crystal	space group	case	method	result
SrCuSn	P63/mmc	-	r²SCAN	C33 60.62 GPa; C44 25.14 GPa; Poisson's ratio from the Hill-averaged bulk and shear moduli 0.320; speed of sound (longitudinal, polycrystalline) 3.706 km/s; vt (polycrystal) 1.909 km/s; elastic Debye temperature θD 211.5 K
silver platinum gallium silicide (Ag₄Pt₂GaSi)	P-6m2, no. 187	-	PBEsol	C33 165.5 GPa; C44 41.62 GPa; Poisson's ratio from the Hill-averaged bulk and shear moduli 0.401; speed of sound (longitudinal, polycrystalline) 3.949 km/s; vt (polycrystal) 1.608 km/s; elastic Debye temperature θD 211.8 K
delafossite AgAlO₂	R-3m, no. 166	pressure: 12 GPa	PBEsol	C33 623.3 GPa; C44 11.02 GPa; Poisson's ratio from the Hill-averaged bulk and shear moduli 0.372
Sr-Pt-Zn-Al compound SrPt₂ZnAl	I-4m2, no. 119	-	PBEsol	C33 153.2 GPa; C44 32.36 GPa; unscreened plasma energy averaged over polarisation directions 5.586 eV; ab-plane unscreened plasma frequency 5.645 eV; c-axis unscreened plasma energy 5.467 eV; direction-averaged resistivity scaling figure of merit (ρ0λ) 12.61 10⁻¹⁶ Ω m²